[r²SCAN] Pd4Pt7In (P-1): Pd-site μ_spin magnitude (incl. SOC) = 0.00 μB, Pt-site μ_spin magnitude (incl. SOC) = 0.00 μB, total spin magnetization with SOC = 0.00 μB per formula unit
[r²SCAN] PaNp2O6 (Immm): Np-site μ_spin magnitude (incl. SOC) = 2.84 μB
[r2SCAN+U] Ra2NiTe3O12 (R-3m): Ni-site μ_spin magnitude (incl. SOC) = 1.71 μB
[r²SCAN] La2TiZnSb2O2 (P-4m2): Ti-site μ_spin magnitude (incl. SOC) = 0.99 μB
[r2SCAN+rVV10] EuICl (Pnma): Eu-site μ_spin magnitude (incl. SOC) = 6.87 μB, total spin magnetization with SOC = 6.98 μB per formula unit
[r²SCAN] Fe2CoIr3 (Cmmm): Fe-site μ_spin magnitude (incl. SOC) = 3.31 μB, Co-site μ_spin magnitude (incl. SOC) = 2.20 μB
[r²SCAN] LuCrPoO6 (P-31c): Cr-site μ_spin magnitude (incl. SOC) = 2.10 μB
[r2SCAN+rVV10] LiTlCe2S4 (Cmcm): Ce-site μ_spin magnitude (incl. SOC) = 0.98 μB
[r2SCAN+rVV10] Na2LaPaSe4 (P2/m): Pa-site μ_spin magnitude (incl. SOC) = 1.25 μB
[r²SCAN] Mn2Rh3Sb (P-3m1): Mn-site μ_spin magnitude (incl. SOC) = 4.00 μB, total spin magnetization with SOC = 9.99 μB per formula unit
[r²SCAN] MgVRhIr (P4mm): V-site μ_spin magnitude (incl. SOC) = 0.78 μB, total spin magnetization with SOC = 0.85 μB per formula unit
[r²SCAN] Cm6ZrO12 (R-3): abs(ms) on Cm (SOC) = 5.92 μB, total spin magnetization with SOC = 38.94 μB per formula unit
[r2SCAN+U] Ca2MnIrO6 (P21/c): Mn-site μ_spin magnitude (incl. SOC) = 3.34 μB, Ir-site μ_spin magnitude (incl. SOC) = 0.68 μB, O-site μ_spin magnitude (incl. SOC) = 0.11 μB, total spin magnetization with SOC = 2.16 μB per formula unit
[r²SCAN] U5Ge4 (P63/mcm): Ge-site μ_spin magnitude (incl. SOC) = 0.12 μB, total spin magnetization with SOC = 14.38 μB per formula unit
[r²SCAN] CrPt8Cu2 (C2/m): Cr-site μ_spin magnitude (incl. SOC) = 3.02 μB
[r²SCAN] Cr2Co5Ir (Amm2): Ir-site μ_spin magnitude (incl. SOC) = 0.46 μB, total spin magnetization with SOC = 2.25 μB per formula unit